{"compound": "HfMoTc2", "space_group": "#225", "method": "DFT (r2SCAN)", "D_calc [g/cm³]": 12.24, "energy relative to competing phases [meV atom⁻¹]": -12, "E_coh per atom [eV atom⁻¹]": 6.45, "DOS at the Fermi level [per eV per atom]": 0.35}
{"compound": "Tl4PbTeBr8", "space_group": "#82", "method": "r²SCAN+rVV10", "heat of formation [eV atom⁻¹]": -0.83}
{"compound": "Ra2BaCoO4(O2)", "space_group": "#2", "method": "r²SCAN+U", "largest atomic magnetic moment [Bohr magnetons]": 2.94, "μ0M [T]": 0.00, "FM stabilisation energy against the most favourable competing order [meV per magnetic atom]": -5.5}
{"compound": "CaSnO3", "space_group": "#63", "method": "hybrid DFT (HSE06)", "calculated bandgap [eV]": 4.33, "measured": "CaSnO3 (orthorhombic perovskite): band gap 4.4 eV"}
{"compound": "LiMg2SbP", "space_group": "Cmcm", "system": "(100) surface", "method": "r²SCAN+rVV10", "surface energy per unit area [J/m2]": 0.60}
{"compound": "BPH2", "space_group": "P3m1", "method": "hybrid DFT (HSE06)", "calculated bandgap [eV]": 4.38}
{"compound": "TlBiSe2", "space_group": "#166", "method": "hybrid DFT (HSE06)", "calculated bandgap [eV]": 0.45}
{"compound": "HgCd2BeTe4", "space_group": "#121", "method": "r²SCAN+rVV10", "G [GPa]": 18, "Young's modulus (Y) [GPa]": 48}
{"compound": "(100) MgGaSbSe surface", "space_group": "#31", "method": "r²SCAN+rVV10", "surface energy per unit area [J/m2]": 0.65}
{"compound": "MgTiNi2Bi2", "space_group": "#122", "method": "DFT (r2SCAN)", "volume [A^3/atom]": 19.0}
{"compound": "Bi6IrO12", "space_group": "R-3", "system": "(0001) surface", "method": "DFT (r2SCAN)", "remark": "perhaps lowered by a distortion", "surface energy per unit area [J/m2]": 0.40}
{"compound": "U2Re2C3", "space_group": "#12", "method": "DFT (r2SCAN)", "heat of formation [eV atom⁻¹]": -0.29}
{"compound": "TaZn3", "space_group": "Pm-3m", "system": "spin-orbit: if heavy", "method": "the Boltzmann equation for a metal (r²SCAN, scaled by Ziman's formula, with PBEsol's spin-orbit correction)", "electron-phonon resistivity at 77 K in the Ziman approximation [μΩ-cm]": 1.95}
{"compound": "Fe2CoIr", "space_group": "P4/mmm", "method": "DFT (r2SCAN)", "B0 [GPa]": 219}
{"compound": "LiPd4O5", "space_group": "#10", "method": "linear response in PBEsol", "electron-phonon interaction constant λ": 0.06}
{"compound": "(100) Mg3VO4 surface", "space_group": "#221", "method": "r²SCAN+U", "surface energy per unit area [J/m2]": 1.16}
{"compound": "phenakite-type LiGaGeO4", "method": "hybrid DFT (HSE06)", "net magnetization [μ_B/atom]": 0.00}
{"compound": "SF4", "space_group": "#43", "method": "r²SCAN+rVV10", "D_calc [g/cm³]": 2.47, "energy relative to competing phases [meV atom⁻¹]": 66, "E_coh per atom [eV atom⁻¹]": 3.09}
{"compound": "Mo3NiB3", "space_group": "Cmcm", "method": "DFT (r2SCAN)", "B0 [GPa]": 319}
{"compound": "Na3Ag2AuS3", "space_group": "#63", "method": "r²SCANh", "remark": "without LO-TO splitting", "highest phonon wavenumber at q = 0 (without LO–TO splitting) [1/cm]": 342}
{"compound": "W3FeB3", "space_group": "#63", "method": "DFT (r2SCAN)", "G [GPa]": 202, "Young's modulus (Y) [GPa]": 505}
{"compound": "(10-13) La2NiP2 surface", "space_group": "#194", "system": "no spin", "method": "DFT (r2SCAN)", "vacuum work function [eV]": 3.37}
{"compound": "CuNbW2Te6", "space_group": "Cmc21", "method": "hybrid DFT (HSE06)", "calculated bandgap [eV]": 0.68}
{"compound": "BONH2", "space_group": "#33", "method": "DFT (r2SCAN)", "net magnetization [μ_B/atom]": 0.00}